First-principles data

Crystal & Symmetry & Method & Remark & Computed energy band gap [eV] \\
\hline
SnSc6Ge2Se3 & C2/m, No. 12 & r²SCAN & - & 0.0 \\
ZrNaCsSe3 & Cmcm, No. 63 & r2SCAN+rVV10 & - & 1.8 \\
NbTlFr2O4 & I-4, No. 82 & HSE06 & - & 3.5 \\
Ta4InS8 & P6_3/mmc, No. 194 & HSE06 & - & 0.0 \\
PaH2Cl2 & R-3m, No. 166 & HSE06 & - & 1.0 \\
ScGe2TaO8 & I-4m2, No. 119 & HSE06 & - & 5.6 \\
AlInMgF6 & P312, No. 149 & HSE06 & - & 5.0 \\
AuBiF6 & P4_12_12, No. 92 & r²SCAN & - & 1.9 \\
Sn7Co2Sc3 & Cmmm, No. 65 & r²SCAN & - & 0.0 \\
Cd2K3Cl7 & I4/mmm, No. 139 & r2SCAN+rVV10 & - & 3.2 \\
Sc4SbN3 & P63/mmc & HSE06 & - & 0.0 \\
MnBi2CeO6 & R3, No. 146 & HSE06 & - & 2.6 \\
PbRaTeO6 & P312, No. 149 & HSE06 & - & 3.2 \\
C10H20O3S2 & P-1, No. 2 & HSE06 & - & 5.7 \\
Ta2Am2O7 & Fd-3m, No. 227 & r²SCAN & - & 0.0 \\
Mn5V2O8(OH)4 & C2/m & HSE06 & - & 3.0 \\
Ag2YTmTe4 & Cmm2, No. 35 & HSE06 & 4f levels left out & 1.4 \\
IrRaCl6 & C2/c, No. 15 & r2SCAN+rVV10 & - & 0.2 \\
MoKCs2F6 & Fm-3m, No. 225 & HSE06 & - & 4.4 \\
ZrAu6Al2 & P-3m1 & r²SCAN & - & 0.0 \\
Cs6H3IBr2 & C2/m & HSE06 & - & 4.0 \\
VMgSiO5 & Cc, No. 9 & HSE06 & - & 2.9 \\
Cs2Ca(CO3)2 & R-3m & HSE06 & - & 6.2 \\
CuSc3Se & Cmcm, No. 63 & r²SCAN & - & 0.0 \\